Calculations on In_Ga-Li_Ga in β-Ga2O3 (charge -1, spin 1/2, on the Ga site with 4 O at a mean 1.84 Å and the Ga site with 6 O at a mean 2.00 Å, about C1 symmetry, nucleus: Ga with 4 O at 1.78 to 1.88 Å, 3.23 Å from the atom with the most spin) with r2SCAN on HSE06 geometries yield a Voronoi spin population of the atom of -0.001 electrons.
With DFT (r2SCAN), we obtain for the point defect Al_i in NbSi2 in No. 180 (remark: not checked against measurements; it pushes an atom of Si off its site) a solution energy of Al relative to bulk Al of 3.31 eV.
With r2SCAN on r2SCAN+rVV10 geometries, we obtain for one N2 molecule in amorphous As2Se3 (at one cell's lowest site, centred 2.76 Å from the nearest atom of the undisturbed glass, closest contact N to Se 3.13 Å) (remark: not checked against measurements; a learned potential made the glass) a solution energy E_sol (gas-phase reference, negative = bound) of 0.30 eV.
With PBEsol on r2SCAN+rVV10 geometries, we obtain for a perovskite cell of 8 SrTiO3 units with co-substitution of 2 Sr by Na and 2 Ti by Nb (P1, one SQS, σij = 0, pseudocubic frame with a ≤ b ≤ c) (remark: not checked against measurements; functionals give different space groups) an avg. O Born effective charge (BEC, aa component) of -3.17 e, a mean oxygen dynamical effective charge along the b axis of -3.05 e and a mean Born effective charge Z*cc of O of -3.14 e.
Calculations on the aqueous half-reaction [Fe(C10H12N2O8)(H2O)]⁻ + e⁻ ⇌ [Fe(C10H12N2O8)]²⁻ + H2O (ligand, in any protonation state: ethylenediaminetetraacetate) with r2SCAN-D4/SMD//B3LYP-D4 with 12 explicit outer waters (remark: the method's mean absolute error on like measurements is 0.30 V) yield a standard potential E° vs. SHE of -0.46 V.
With PBE0-D3(BJ)/SMD//B3LYP-D4, we obtain for the aqueous cleavage of the Si-N bond of Si(NH2)2F-NHSiH3 (a cluster model of silicon nitride) by OH⁻ (6 further explicit waters, etchant at 1 mol/L, associative path) (remark: this method missed its lab check; the change with temperature is unreliable; ωB97M-V's Si-N barriers are far below those from measured etch rates) a common logarithm of the transition-state theory (TST) rate per bond per second in 1 molar etchant at 80 °C of 4.3.
With hybrid DFT (HSE06), we obtain for Lu_Hf-Sn_Hf in monoclinic HfO2 (charge 0, spin 1/2, about C1 symmetry, nucleus: O with 3 Hf at 2.05 to 2.13 Å, 2.76 Å from the atom with the most spin) an isotropic part of the ¹⁷O hyperfine tensor of -2.81 MHz, an A_dip(¹⁷O) (A∥ = A_iso + 2A_dip) of -3.72 MHz, a Voronoi spin population of the atom of 0.020 electrons, a s-orbital spin population in the atom's PAW sphere of 0.001 electrons and a p contribution to the site's PAW-sphere spin magnetisation of 0.018 electrons.
With r2SCAN+rVV10//rev-vdW-DF2, we obtain for the surface reaction Hf(NH)Cl2(ads) → Hf(HCl)NCl(ads) on HfN(100) with Hf/N termination (remark: this method puts whole depositions too far uphill) a reaction energy at infinite separation of the adsorbed species of 3.14 eV.
Calculations on Zn at the Σ11 (113)[1-10] symmetric tilt grain boundary in bcc Mo (one solute atom per 0.99 nm²) with RPBE (remark: only its sign in r2SCAN was checked against measurements) yield a change in Griffith work of interfacial separation per solute atom (Rice-Wang, negative if embrittling), solute at the energetically preferred site on either fracture surface of -1.03 eV.
Calculations on the etch step (*C)3Si• + HF(g) → (*C)3SiF + H(g) (the dangling bond taking F from HF) on 4H-SiC(0001) slab whose top-layer Si atoms are each capped with a single H (0.98 nm² slab model) with r2SCAN+rVV10 (remark: on the hexagonally stacked one of this polytype's two terraces) yield a highest occupied orbital energy ε_HOMO of the slab relative to E_vac (post-step, any volatile product removed) of -6.32 eV, a slab LUMO energy vs. vacuum after reaction, with any gas-phase product removed of -3.50 eV and a shift in the out-of-plane dipole per cell relative to the pre-step surface (positive toward vacuum, after reaction and loss of any volatile product) of -0.09 e Å.
Calculations on an O atom (bonded to 1 In and 3 Zn; 3.59 Å from the defect) at an O vacancy (charge +2; the missing O was bonded to 1 In and 3 Zn; nearest metals Zn at 1.8 Å, In at 2.5 Å, Zn at 2.5 Å, Zn at 2.6 Å and In at 3.3 Å) in amorphous indium-zinc oxide (1:2 In:Zn) with DFT (r2SCAN) (remark: such values missed their lab check; a learned potential made the glass; includes a lasting rearrangement of the glass) yield a ¹⁷O quadrupolar coupling constant C_Q of 1.88 MHz and an EFG tensor asymmetry of 0.89.
Calculations on the band of the N-H stretch of NH bonded to two Si (one mode per cell) at the reacting site after the step N-H* + HfCl4 → N-HfCl3* + HCl on β-Si3N4(0001) with 6.0 NH2 and 6.0 NH per nm² (1.5 nm² cell) with rev-vdW-DF2 (remark: the product may have lower forms) yield an average bond length for the stretching mode of 1.023 Å.
Calculations on the gas-phase oxidative addition Ru(CH2CHCH2)2 + Si2H6 → Ru(CH2CHCH2)2(SiH3)2 with transition-state theory with Eckart tunneling on PW6B95-D3(BJ)//ωB97X-D3(BJ) (remark: the same calculation in ωB97M-V missed its lab check on rates; in ωB97M-V at 300 °C it's limited by collisions, so only an upper bound; overstated, as the saddle lies below the reactants; may be far slower at low pressure) yield a log10 k at 100 °C (high-pressure limit, k in cm³ molecule⁻¹ s⁻¹) of -9.5, a log10 k at 200 °C (high-pressure limit, k in cm³ molecule⁻¹ s⁻¹) of -9.4, a log10 k at 300 °C (high-pressure limit, k in cm³ molecule⁻¹ s⁻¹) of -9.4 and a log10 k at 400 °C (high-pressure limit, k in cm³ molecule⁻¹ s⁻¹) of -9.4.
With DD-r2SCAN, we obtain for B_Si-Fe_i in Si (overall spin moment 4 μB when the defect charge is +1, 3 μB when it is 0) (remark: such values missed their lab check) a photon energy of vertical emission on electron capture at charge +1, if radiative of 1.03 eV and a vertical absorption energy for exciting a valence band electron to the defect at charge +1 of 0.12 eV.
With r2SCAN with semicore states, we obtain for a Zn atom (bonded to 4 O at 1.92 to 2.00 Å) (the higher in coupling of 2 such) in amorphous indium gallium zinc oxide with an atomic ratio of In:Ga:Zn = 1:3:6 (quenched, defect-free, sample ID 6) (remark: such values missed their lab check; a learned potential made the glass) an electric quadrupole interaction constant C_Q(⁶⁷Zn) of -14.1 MHz.
Calculations on an O atom (bonded to 2 Ga and 1 Zn; 3.19 Å from the defect) at interstitial H (charge -1; as H on metal; nearest metals Zn at 1.6 Å, Ga at 1.7 Å, Ga at 3.0 Å, Ga at 3.1 Å and Ga at 3.6 Å) in amorphous Ga-Zn oxide (Ga:Zn = 5:1) with HSE06 on r2SCAN geometries (remark: such values missed their lab check; a learned potential made the glass; usually not the lowest form at this charge) yield a ¹⁷O quadrupolar coupling constant C_Q of 6.10 MHz.
With hybrid DFT (HSE06), we obtain for oxygen interstitial near the heterointerface of an amorphous HfO2 film on amorphous In2O3 (a-In2O3, 6.8 Å from interface 1, neighbours 1 In + 2 O at q = +2, 4 In at q = -2, EF = VBM of a-In2O3, μ from the O2 molecule) (remark: one site in one model; the defect moves or rebonds away from this site; not checked against measurements) a defect formation energy E_f for q = +1 of -0.29 eV and a defect formation energy E_f for q = 0 of 0.85 eV.
With DFT (PBEsol), we obtain for sphalerite-structure ZnO:(Na,Ga) with 16.7 at.% Na and 16.7 at.% Ga relative to all cations (σ = 0, single SQS configuration, Zn32Na8Ga8O48) (remark: not checked against measurements) an a-axis length of 4.606 Å.
With r2SCAN ΔSCF, we obtain for Be_Al-Va_N in AlN (charge +2, atom: N with 1 Be at 1.70 Å and 3 Al at 1.87 to 1.90 Å, 1.7 Å from the defect) (remark: such values missed their lab check) a N 1s XPS chemical shift relative to the defect-free host of 0.63 eV, a N 1s BE shift due to initial-state effects, relative to the perfect lattice of 0.69 eV and a ΔEB(N 1s) due to final-state effects (vs. the pristine host) of -0.06 eV.
With DFT (r2SCAN), we obtain for an O atom (bonded to 1 In, 1 Ga and 1 Zn; 3.39 Å from the defect) at an O vacancy holding one H (charge +1; as H on metal; the missing O was bonded to 4 In; nearest metals In at 2.1 Å, In at 2.3 Å, In at 2.3 Å, In at 2.5 Å and In at 3.1 Å) in amorphous In-Ga-Zn oxide (In:Ga:Zn = 3:1:1) (remark: not checked against measurements; a learned potential made the glass; without the cell's charged background, about 0.2 eV higher per unit of positive charge; with the core hole its sign may differ) an initial-state O 1s core-level binding energy shift relative to the O average in the defect-free film of 0.18 eV and an initial-state O 1s core-level binding energy shift relative to the same atom in the defect-free structure of 0.02 eV.
Calculations on the reaction Zn-O + NH3 → Zn-NH2 + H-O of one molecule with one Zn-O bond in amorphous ZnSnO3 (at one 2.01 Å bond picked for a low transition state, with the attacked Zn bonded to 4 O, and the leaving O to 2 Sn and 1 Zn at angles of 98° and 132° to the bond, before the molecule comes) with r2SCAN+rVV10 (remark: a learned potential made the glass) yield an atoms-in-molecules (AIM) charge on the Zn undergoing attack of 1.34 e and a QTAIM charge of the leaving O atom of -1.28 e.
Calculations on an O atom (bonded to 1 In and 2 Zn; to 2 In and 2 Zn without the defect; 3.75 Å from the defect) at interstitial H (charge -1; as a hydroxyl; nearest metals Zn at 2.4 Å, Zn at 2.4 Å, In at 2.6 Å, In at 2.7 Å and Ga at 3.1 Å) in amorphous indium gallium zinc oxide with an atomic ratio of In:Ga:Zn = 5:1:6 with DFT (r2SCAN) (remark: not checked against measurements; a learned potential made the glass; it may ionize in a larger cell; metals trap two of the electrons, and in HSE06 such forms are almost never as stable as charge +1; without the cell's charged background, about 0.2 eV higher per unit of positive charge; with the core hole its sign may differ) yield an initial-state O 1s core-level binding energy shift relative to the O average in the defect-free film of -0.09 eV and an initial-state O 1s core-level binding energy shift relative to the same atom in the defect-free structure of -0.56 eV.
With RPBE//rev-vdW-DF2, we obtain for the reaction H2* → 2 H* on Ni/Si-terminated NiSi(111) precovered with 6.9 Cl per nm² (1.16 nm² cell) (remark: not checked against measurements; the layer rearranges into a higher form than its reference, and a lower one may exist) a reaction energy at infinite separation of the adsorbed species of 0.26 eV.
With DD-RSH-CAM, we obtain for In on La's site in hexagonal La2O3 in P-3m1 (remark: this charge state isn't settled) a minimum In–O interatomic distance in charge state +4 of 2.12 Å, an off-centre displacement of the In atom at charge +4 of 0.68 Å, a minimum In–O interatomic distance in charge state +3 of 2.16 Å and an off-centre displacement of the In atom at charge +3 of 0.52 Å.
Calculations on layered hexagonal (held flat) AlN with O on 6.25% of the anion sites and compensating vacancies on 2.08% of the cation sites (clamped to the wurtzite phase's (0001) plane at 0% biaxial strain, Al47N45O3 cell) with DFT (LDA) (remark: not checked against measurements) yield an a-axis length of 3.089 Å and a lattice constant c of 4.332 Å.
With r2SCAN ΔSCF on r2SCAN+rVV10 geometries, we obtain for a C atom (bonded to 3 H and C; 4.2 Å above the adsorbate-free surface's top heavy atom) of intact adsorbed ZnEt2 on W(110) (clean surface) (areal coverage of 0.88 per square nanometer) (remark: not checked against measurements; at best metastable, as a reacted form is lower) an initial-state part of the C 1s shift (relative to C bonded to 3 H and C in gaseous ZnEt2, after adding the adsorbate-free surface's work function) of 0.64 eV.
With DFT (r2SCAN), we obtain for C on O's site in wurtzite ZnO in P63mc (net spin 2 μB at charge 0 and 1 μB at charge -1) (remark: one charge would lose its carrier to a band; this method missed its lab check) an E(−/0) - E_VBM of 1.30 eV and an E_CBM - E(−/0) of -0.04 eV.
With hybrid DFT (HSE06), we obtain for Ga_Si-Cu_i in alpha-quartz SiO2 (charge +1, spin 1/2, about C1 symmetry, nucleus: Cu with 4 O at 1.85 to 2.37 Å, part of the defect and with the most spin) (remark: transition-metal guests' couplings missed their lab check; much of the isotropic part may be the PAW potential's error; the orbital term is left out, and may be large) a copper-63 hyperfine interaction along the principal axis of weakest coupling of -17.8 MHz, a ⁶³Cu principal hyperfine coupling constant (intermediate in magnitude) of 392 MHz, a principal copper-63 hyperfine component of greatest magnitude of -621 MHz and a ⁶³Cu Fermi contact term due to core polarisation of -231 MHz.
Calculations on the point defect Mg_i in stibnite Sb2S3 (growth conditions chosen to minimise the dopant's formation energy, Mg chemical potential -2.87 eV referenced to the element) with r2SCAN+rVV10 with HSE06 band edges (remark: a lower state may be missing; not checked against measurements) yield a formation energy (charge +2, Fermi level at VBM) of -0.74 eV, a formation energy (charge +1, Fermi level at VBM) of 0.95 eV, a formation energy (charge 0, Fermi level at VBM) of 1.93 eV and a ΔHf (EF = E_VBM + Eg/2) of 1.08 eV.
With LAK on r2SCAN+rVV10 geometries, we obtain for 2H-phase MoS2 (P63/mmc) with 1.56% Br-for-S substitution (dopant concentration 5.8×10²⁰ cm⁻³) (bulk, supercell with neutral dopants, fixed undoped r2SCAN+rVV10 lattice, Wyckoff site symmetry m, spin-orbit coupling omitted) (remark: not checked against measurements; another form is close in energy, and other methods may prefer it) a K conduction valley energy referenced to the CBM in the undoped host of 0.038 eV and a doping-induced change in the K conduction-valley energy relative to the CBM of 0.031 eV.
With rev-vdW-DF2//r2SCAN+rVV10, we obtain for the etch step (*Cl)2(*O)2AlCl → the surface without it + AlCl3(g) (AlCl3 leaving; once the site has reacted with 3 HCl) on pristine (1-102) facet of α-Al2O3 (1.22 nm² slab model) (remark: not checked against measurements; a lower path may exist; the products lie above the transition state; the saddle covers only part of the step) an Ea of 0.24 eV.
Calculations on iron interstitial in hydrogenated silicon nitride glass (SiN:H), 20 at.% hydrogen (q = -1, midgap Fermi level, mean over the most stable site in each supercell) with r2SCAN+rVV10 on r2SCAN geometries (remark: not checked against measurements; the glass is a bond-switching model; the glass settled further in some cells) yield an E_sol (ref. bulk Fe) of 1.81 eV and a solution energy relative to a free Fe atom of -3.07 eV.